{"formula": "bare Rh(111)", "case": "surface Rh atom (bonded to 9 Rh, and to Cl and Nb of the adsorbate; 0.1 Å above the adsorbate-free surface's top heavy atom; one of 2 alike) beside reacted NbCl5 (split into Cl4Nb (on Rh) and Cl (on Rh)), coverage 1.01 per nm²", "xc": "r2SCAN+rVV10", "remark": "other products may be lower", "smallest bond length d(Rh–Rh) [Å]": 2.63, "longest Rh–Rh bond length [Å]": 2.76, "Rh–Cl bond length to the adsorbate [Å]": 2.42, "Rh–Nb bond length to the adsorbate [Å]": 2.75}